First-principles data

crystal & space group & case & theory & result & measured \\
\hline
rhombohedral V2O3 & - & - & r²SCAN+D4 & spin magnetic moment μS on the vanadium atom 1.36 μ_B & ordered moment = 1.2 μB (for V) \\
orthorhombic Sr2V3O18Se5 & Pnma, #62 & - & BLYP & spin magnetic moment μS on the vanadium atom 0.67 μ_B & - \\
Magnéli phase V4O7 & - & - & r²SCAN+rVV10 & spin magnetic moment μS on the vanadium atom 1.28 μ_B & - \\
D022 Al3V & - & - & HSE06+D3 & spin magnetic moment μS on the vanadium atom 0.00 μ_B & - \\
cubic VO & - & at the r2SCAN+U geometry & r²SCAN with its own U and V & spin magnetic moment μS on the vanadium atom 2.30 μ_B & - \\
D8m V5Si3 & - & - & HSE06 & spin magnetic moment μS on the vanadium atom 0.00 μ_B & - \\
orthorhombic Pb2V3O18Se5 & Pnma, #62 & - & PBE+U & spin magnetic moment μS on the vanadium atom 0.71 μ_B & - \\
D022 VNi3 & I4/mmm & - & r²SCAN+D4 & spin magnetic moment μS on the vanadium atom 0.00 μ_B; spin magnetic moment μS on the nickel atom 0.00 μ_B & - \\